{"formula": "RhGaSb", "sg": "#216", "case": "Sb-site Al, sublattice concentration 1/8", "xc": "PBEsol+DMFT", "highest long-lived on-site d-electron moment in the paramagnetic (PM) phase [μB]": 0.049, "largest instantaneous d-shell moment m_inst [μB]": 1.117}
{"formula": "Ti₂SnN", "sg": "#160", "case": "(112̄0) face, film 6.1 angstroms in thickness", "xc": "r2SCAN meta-GGA", "average distance from each atom to its closest neighbor [Å]": 2.197, "film thickness (nucleus to nucleus) [Å]": 5.124, "minimum distance between any two atoms [Å]": 1.920}
{"formula": "Li3PS4", "sg": "Pmn21", "case": "neutral P-on-S antisite (site 1 of 3), 32-atom cell", "xc": "PBEsol+SOC", "total spin magnetic moment of the cell [μB]": 0.998, "largest atomic spin magnetic moment [μB]": 0.325, "magnitude of the largest atomic orbital magnetic moment [μB]": 0.001}
{"formula": "SrTeO₄", "sg": "#15", "case": "(001) face, film 4.1 angstroms in thickness", "xc": "HSE06 hybrid DFT", "computed minimum direct band gap [eV]": 3.288}
{"formula": "Ga₂AlAs₃", "sg": "#22", "xc": "OFR2", "remark": "doubtful: it includes the strain energy of another functional's geometry", "formation enthalpy [eV per atom]": 0.0}
{"formula": "1T-VS₂", "case": "vanadium-site Mo, sublattice concentration 1/9", "xc": "r²SCAN+D3(BJ)", "unit-cell edge length a [Å]": 3.218, "c [Å]": 5.769, "average bond length at the dopant site (6 nearest neighbors) [Å]": 2.428, "change in cell volume per atom [%]": -0.551}
{"formula": "Ni₅Si", "sg": "#189", "case": "(101̄0) face, film 14.7 angstroms in thickness", "xc": "DFT-LDA", "electron work function [eV]": 4.8}
{"formula": "MgZnBi", "sg": "#12", "case": "two-dimensional (2D) nanosheet, 2L", "xc": "rVV10", "density of electronic states g(E) within roughly 0.2 eV on either side of the Fermi level [states/eV per atom]": 0.273}
{"formula": "TiHf₅NbC₇", "sg": "#8", "case": "C-site N (site 2 of 7), sublattice concentration 1/21", "xc": "r²SCAN+SOC", "remark": "doubtful: it includes the strain energy of another functional's geometry", "ΔE_sub [eV]": -2.0}
{"formula": "Pt₄SSe₄Te₃", "sg": "#1", "case": "Pt-site Bi (next to 1 S, 1 Se and 4 Te), sublattice concentration 1/8", "xc": "HSE06 hybrid DFT", "density of electronic states g(E) within roughly 0.4 eV on either side of the Fermi level [states/eV per atom]": 0.199}
{"formula": "Sc₃CoIn₂", "sg": "#123", "xc": "GGA-PBEsol", "formation enthalpy [eV per atom]": -0.5}
{"formula": "scheelite-type EuMoO₄", "case": "(001) face, film 5.8 angstroms in thickness", "xc": "GGA-PBEsol", "E_vac − E_CBM [eV]": 3.5}